DFT results

Zn₆Se₂TeS₃ (P1, No. 1)
functional: DD-r2SCANH
computed E_gap: 2.86 eV

SrAgZnGa (R3m, No. 160), constrained to the SrPdZnGa lattice
functional: DFT-HSE06
computed E_gap: 0.00 eV

SrAg₂GeS₄ (I222, No. 23)
functional: DFT-r2SCAN
computed lowest direct band-gap energy E_dir: 1.014 eV

RbNaLi₂Te₂ (P4mm, No. 99)
functional: PET-OMat-S (machine-learned potential)
remark: without LO-TO splitting
highest-frequency Γ mode without LO–TO splitting: 332 cm-1

Mg2CoSn (P63/mmc), +2% uniaxial strain along [11-20]
functional: PBEsol+DMFT
computed E_gap: 0.00 eV

InGaAs2O8 (P-1)
functional: DFT-r2SCAN
harmonic average of the effective mass of holes over crystal directions: 1.497 m₀

Ti₃MoGa₂ (P4/mmm, No. 123)
functional: PET-MAD-S 1.6 (machine-learned potential)
compression modulus: 121 GPa

CaCu₂Sn₂ (C2/m, No. 12)
functional: MACE-MPA-0 (machine-learned potential)
E_f: -0.32 eV per atom